{"formula": "reaction Ru(C6H6)(chd)* → Ru(cyclo[CCHCHCHCHCH])(chd)* + H* on Ru(0001) precovered with 7.5 NH per nm²", "case": "1.59 nm² cell, chd: 1,3-cyclohexadiene", "xc": "RPBE//rev-vdW-DF2", "remark": "it binds differently on the clean surface", "transition-state destabilisation relative to the clean surface, both energies referenced to the gas (positive = less stable) [eV]": 1.02}
{"formula": "H2* → 2 H* on acac-precovered Rh(111) (1.3 acac/nm²)", "case": "1.57 nm² cell, acac: acetylacetonate", "xc": "r²SCAN+rVV10//rev-vdW-DF2", "remark": "the same calculation in rev-vdW-DF2 missed its lab check on clean surfaces' barriers; the slab's lower magnetic state isn't used; the clean surface's cell may differ in width", "transition-state destabilisation relative to the clean surface, both energies referenced to the gas (positive = less stable) [eV]": 0.02}
{"formula": "reaction Mo(PhEt)2* + O* → Mo(PhEt)* + cyclo[C(CH2CH3)(O)CHCHCHCHCH]* on Mo(110) precovered with 4.6 O per nm²", "case": "1.75 nm² cell, PhEt: ethylbenzene", "xc": "optB88-vdW//rev-vdW-DF2", "remark": "the same calculation in rev-vdW-DF2 missed its lab check on clean surfaces' barriers; the clean surface's value is doubtful; only an estimate, as no saddle converged; the clean surface's cell may differ in width; it binds differently on the clean surface", "transition-state destabilisation relative to the clean surface, both energies referenced to the gas (positive = less stable) [eV]": 0.21}